zinc-blende gallium antimonide (space group F4̄3m, no. 216), Re substituting for Ga (Re_{Ga}) by DD-RSH-CAM (remark: an unsure finite-size correction; spin-orbit coupling matters here, and is left out; less sure for a partly filled d or f shell) → acceptor ionization energy (-1/0) 0.83 eV, (-1/0) CTL below the CBM 0.18 eV
product complex of the gas-phase protolysis Ru(EtCp)(dmpd) + HI → Ru(dmpd)I + EtCpH, singlet; EtCpH: 1-ethylcyclopentadiene, dmpd: 2,4-dimethylpentadienyl by ωB97X-D3(BJ) → relative entropy at 298 K and 1 bar (vs. separated reactants) -158.4 J/(mol K), Σq_Hirshfeld (atoms of reactant 1) 0.25 e
single Nb adatom at an A step (with a square microfacet) of Re(0001) by DFT (PBEsol) (remark: the same calculation in r2SCAN+rVV10 missed its lab check on barriers) → upper-terrace diffusion barrier (hopping) 0.329 eV, Ed for hopping along the lower side of the step edge 0.519 eV, step-down diffusion barrier via the hopping mechanism, relative to the upper-edge site 0.911 eV, excess energy of the hop-down transition state over the terrace-hop transition state 0.847 eV, activation energy for step descent via the exchange mechanism, starting at the upper edge 0.601 eV, Ehrlich–Schwoebel barrier for exchange (step-descent saddle energy minus terrace saddle energy) 0.536 eV
splitting of surface-bound IrF₆ into surface-bound IrF₅ and F on the Al/Ir-terminated (110) face of IrAl already carrying 2.9 CH₃CH(CH₂)CH₃ adsorbates per square nanometer, surface cell area 1.02 nm² by harmonic transition-state theory on rev-vdW-DF2 (remark: this method missed its lab check on clean surfaces' barriers; any barrier to entering the layer is left out; may be too fast, as any rise to the separated fragments isn't counted) → log10 of the reactive sticking probability at 300 °C, assuming no blocking by the layer 0.0
monoclinic zirconia (space group P2₁/c, no. 14), Ga substituting for Zr neighboring Nb substituting for Zr (Ga_{Zr}–Nb_{Zr}), most stable geometry for each charge state by hybrid DFT (HSE06) (remark: the pair may not be bound; the supercell may bias an open shell's anisotropy; not checked against measurements) → formation energy relative to the unstrained crystal at -1.5% hydrostatic volume strain, charge -2, Fermi energy at the valence band edge -6 meV, formation energy relative to the unstrained crystal at +1.5% hydrostatic volume strain, charge -2, Fermi energy at the valence band edge 41 meV, strain-induced shift in formation energy under -2% in-plane biaxial strain on (001), q = -2, EF = E_VBM -11 meV, strain-induced shift in formation energy under +2% in-plane biaxial strain on (001), q = -2, EF = E_VBM 16 meV, strain-induced shift in formation energy for charge state q = -2 with EF at the valence band maximum, uniaxial stress along [100], ε = -1% 60 meV, strain-induced shift in formation energy for charge state q = -2 with EF at the valence band maximum, uniaxial stress along [100], ε = +1% -54 meV
wurtzite aluminum nitride, Zr substituting for Al neighboring a N vacancy (Zr_{Al}–V_{N}), charge 0, spin 1, about Cs symmetry, nucleus: Zr with 4 N at 2.10 to 2.86 Å, part of the defect and with the most spin by r²SCAN on HSE06 geometries (remark: not checked against measurements) → CQ(⁹¹Zr) 19.7 MHz
YF₃(010) surface, top Y atom (originally bonded to 8 F) carrying 2 I (the surface has 2 F fewer), 1.66 nm² surface cell by r²SCAN+rVV10 → Bader charge on Y 2.36 e, total ligand charge by Bader partitioning -1.34 e, outward shift of the Y atom 0.04 Å, shortest bond distance from the Y atom to the surface 2.21 Å, number of surface atoms still bonded to the Y atom 7
cubic molybdenum (Mo) (space group Im3̄m, no. 229), random substitution of molybdenum by germanium, c = 3.0/100 per lattice site by DFT (PBEsol) → density of states at the Fermi level 0.56 states/(eV atom)
p(2×2)-reconstructed Si(100) (initially bare, buckled dimers) after an uptake of 13.5 F atoms nm⁻², one impact of a neutral 25 eV Xe atom, incident along the surface normal, on a trajectory passing 0.72 Å from the F atom 1.0 Å above the top and 1.81 Å from the Si atom 0.2 Å below the top, substrate at 0 K by r²SCAN molecular dynamics (remark: not checked against measurements; a longer run might end differently; one trajectory, not a mean) → count of broken slab bonds among the remaining atoms after relaxation 3, count of newly formed bonds among the remaining slab atoms after relaxation 3
amorphous Ga₂O₃, O atom (bonded to 3 Ga; 4.00 Å from the defect) at an O vacancy (charge +2; the missing O was bonded to 3 Ga; nearest metals Ga at 1.7 Å, Ga at 2.1 Å, Ga at 2.8 Å, Ga at 3.1 Å and Ga at 3.6 Å) by HSE06 on r²SCAN geometries (remark: such values missed their lab check; a learned potential made the glass; includes a lasting rearrangement of the glass) → nuclear quadrupole coupling constant C_Q of ¹⁷O 5.94 MHz
alpha-quartz silica (space group P3₂21, no. 154), C substituting for O neighboring Li at an interstitial site (C_{O}–Liᵢ), spin-polarized, total moment 1 μB at charge state +2 and 2 μB at charge state +1, not the lowest-energy structure but a metastable one at charge state +2 by DD-r²SCAN (remark: one charge is never the lowest (negative U); it has rearranged away from the named sites; the pair isn't bound at some charges) → offset ΔQ of the potential energy curve minima for charge states +2 and +1 5.73 amu^½ Å, peak atomic displacement for the +2/+1 charge-state pair 1.74 Å
Mo substituting for Al at the (112)[1-10] symmetric tilt grain boundary in θ-CuAl2, 1.21 solute atoms per nm² by PBEsol + Landauer transport (remark: the same calculation in r2SCAN missed its lab check on pure metals' clean boundaries; may include another fault beside the boundary; a lower structure may exist; may not be converged) → segregation-induced change in GB specific resistance 0.298 fΩ m², AR 0.814 fΩ m², average reflection probability R 45.5 %, Landauer conductance divided by cross-sectional area 0.5596 ×10¹⁵ S/m²